hexagonal Ba$_{2}$PtNiSb$_{2}$ (No. 187) by HSE06 -> N(E) within ~0.2 eV of E$_{F}$ 0.572 states/eV per atom, spin polarization near the Fermi level -29.87 %, largest atomic spin magnetic moment 0.179 Bohr magnetons
MnRu5Ga4 (P4/mmm), on the lattice of MnCo5Ga4 by BEEF-vdW -> N(E) within ~0.2 eV of E$_{F}$ 0.656 states/eV per atom, spin polarization near the Fermi level 17.28 %, largest atomic spin magnetic moment 2.419 Bohr magnetons
rhombohedral W$_{3}$Co$_{3}$Al$_{2}$ (No. 155) by LDA -> N(E) within ~0.2 eV of E$_{F}$ 0.853 states/eV per atom
tetragonal TiNb$_{2}$Mn$_{3}$ (No. 123) by PBEsol (remark: doubtful: the average over energy may be far from the value at the Fermi level itself, and can even change the other way) -> N(E) within ~0.2 eV of E$_{F}$ 0.760 states/eV per atom